Computed values

CH₃N(CH)CH₂CH₂N(CH₃)CH₃* → CH₃N(CH)CH₂CH₂N(CH₂)CH₃* + H* on Al/Co-terminated CoAl(110) | r²SCAN+rVV10//rev-vdW-DF2 (remark: not checked against measurements; the slab's lower magnetic state isn't used) | ΔE_r (each adsorbed species calculated separately): -0.45 eV
gas-phase reaction BH2(NMe2) → BH2 + NMe2 | ωB97M(2)//PBE0-D3(BJ) (remark: not checked against measurements) | BDE_298: 561.6 kJ/mol
2×1-reconstructed Ge(100) with SH and H sharing each dimer and no alternation of the SH side along the row, reaction S-H* + MoO2Cl2 → S-MoO2Cl* + HCl (first ligand exchange), 1.28 nm² surface cell | transition-state theory on r²SCAN+rVV10 (remark: this method missed its lab check on barriers) | log₁₀ of the first-order rate constant for reaction from the adsorbed state, in s⁻¹, at 300 °C: 7.2 | log₁₀ of the first-order rate constant for reaction from the adsorbed state, in s⁻¹, at 400 °C: 7.9
gaseous Si(OH)3(OEt), name: ethoxytrihydroxysilane | binary-encounter-Bethe (BEB) theory on Hartree-Fock orbitals with an ωB97M-V threshold (remark: not checked against measurements) | Maxwell-averaged electron ionisation rate coefficient ⟨σv⟩ at T_e = 2 eV: 1.2e-16 m³/s | Maxwell-averaged electron ionisation rate coefficient ⟨σv⟩ at T_e = 3 eV: 1.3e-15 m³/s | Maxwell-averaged electron ionisation rate coefficient ⟨σv⟩ at T_e = 5 eV: 1.1e-14 m³/s | Maxwell-averaged electron ionisation rate coefficient ⟨σv⟩ at T_e = 10 eV: 7.4e-14 m³/s
atomic N adsorbed on hydroxylated bixbyite In2O3(111), with 3.4 bridging OH per nm², surface coverage 0.56 /nm² | r²SCAN+rVV10 (remark: the gap nearly closes, so it's sensitive to the cell and method; a bond of the surface opens) | min. d(N–In), adsorbate N to surface In: 2.19 Å | min. d(N–O), adsorbate N to surface O: 1.32 Å
*CH₃N(C)CH₂CCH₂ + *O → *CH₃N(C)CH₂CCH + *OH on Ni(111) | harmonic transition-state theory on optB88-vdW//rev-vdW-DF2 (remark: the same calculation in rev-vdW-DF2 missed its lab check on barriers) | log₁₀(k_1/s⁻¹), forward step, per site with θ = 1 for each adsorbed reactant, T = 200 °C: 4.4 | log₁₀(k_1/s⁻¹), forward step, per site with θ = 1 for each adsorbed reactant, T = 300 °C: 5.9 | log₁₀(k_1/s⁻¹), forward step, per site with θ = 1 for each adsorbed reactant, T = 400 °C: 7.0 | log10 of the reverse reaction rate per site in s⁻¹ at unit coverages and 300 °C: 1.4
Si(100)-(2×1), with one H on each dimer atom, etch step F2(g) → F (on a further Si and a further Si) + F (on its neighbour Si), with the surface's Si-Si parted (the first reaction of F2 near the Si-Si back bond of (*Ge)(*Si)(*SiH)SiH; Ge in place of one of the site's Si neighbours), 1.18 nm² cell | rev-vdW-DF2//r²SCAN+rVV10 (remark: not checked against measurements) | energy change from the separated reactants to the product: -5.39 eV
the gas-phase ion-pair formation e⁻ + SbCl2(SMe) → SbCl2⁺ + SMe⁻ + e⁻ | r²SCAN-D4//ωB97X-D3(BJ) (remark: not checked against measurements) | 0 K thermochemical threshold energy: 9.09 eV
gaseous Mo(CO)2⁺, sextet, cation of: dicarbonylmolybdenum | ωB97M-V//ωB97X-D3(BJ) (remark: the doublet is spin-contaminated, so the true gap may differ much) | electronic energy of the doublet state relative to the sextet state: 0.65 eV
Hf₀.₅Zr₀.₅O₂ in space group Pca2₁ (No. 29), ε = +3% (biaxial), (111) film, Hf₁₆Zr₁₆O₆₄ SQS supercell, uniform P reversal along the tetragonal-mediated path | r2SCAN (remark: the same calculation in r2SCAN+rVV10 missed its lab check; the tetragonal structure is no minimum here, so the path may pass by others; real films switch at far lower fields) | homogeneous-switching coercive field from the path's steepest slope, forward: 15.7 MV/cm | E_c (intrinsic, max. path slope, backward): 5.2 MV/cm
gaseous PtI, name: platinum monoiodide | ωB97M-V//ωB97X-D3(BJ) | I 5p character of the orbital vacated on vertical ionization: 79 % | Pt 5d character of the orbital vacated on vertical ionization: 20 % | r_rms of the orbital vacated on vertical ionisation: 1.8 Å
Cl replacing Ti at the (101) twin boundary of C54-type TiSi₂, solute loading 1.24 atoms nm⁻², a the shortest axis, c the longest | r2SCAN (remark: not checked against measurements) | lowest segregation energy relative to the same kind of site in bulk TiSi₂ (negative if bound): -0.29 eV
interstitial O in a non-crystalline In-Ga-Zn mixed oxide (In:Ga:Zn = 2:1:2 by moles of metal), at a site where it rests at charge 0 as a peroxide ion, with O bonded to Ga at 2.12 Å, In at 2.23 Å, and O bonded to Ga at 1.94 Å, Zn at 1.97 Å, Fermi level at the conduction band minimum, against ½O2 | r2SCAN (remark: a learned potential made the glass; not checked against measurements, and a related check on crystals missed; one site in one model) | formation energy at charge 0: 0.92 eV | formation energy at charge -2: -0.20 eV
interstitial K in amorphous Si₄O₅N₂, Fermi level at the middle of the band gap | HSE06 on r²SCAN geometries (remark: not checked against measurements; a learned potential made the glass) | most stable charge state: 1 e
alpha-quartz SiO2 (P3221), interstitial Si, charge +1, spin 1/2, about C1 symmetry, nucleus: O with 2 Si at 1.59 to 1.60 Å, 3.29 Å from the atom with the most spin | PBEsol on HSE06 geometries (remark: the state is in doubt) | ¹⁷O A_iso: -21.0 MHz | oxygen-17 anisotropic hyperfine constant b, defined by A∥ = a + 2b: -4.58 MHz | ¹⁷O C_Q: -5.24 MHz | spin-up minus spin-down electron count in the atom's Voronoi cell: 0.029 electrons
a single Ir adatom on one layer of pseudomorphic Ir on Ru(0001) | PBEsol (remark: not checked against measurements; the added element's arrangement is assumed) | activation energy for adatom hopping along the easiest direction: 0.382 eV